Computed values

LAK on r2SCAN geometries predicts that an O atom (bonded to 2 In and 1 Zn; 3.54 Å from the defect) at interstitial H (charge -1; as a hydroxyl; nearest metals Ga at 2.4 Å, Zn at 2.8 Å, In at 2.9 Å, Ga at 3.0 Å and Ga at 3.2 Å) in amorphous InGaZnO4 of low density (5.24 g/cm³) (remark: such values missed their lab check; a learned potential made the glass; it may ionize in a larger cell; metals trap two of the electrons, and in HSE06 such forms are almost never as stable as charge +1; includes a lasting rearrangement of the glass) has a ¹⁷O quadrupole coupling constant (C_Q) of 4.01 MHz.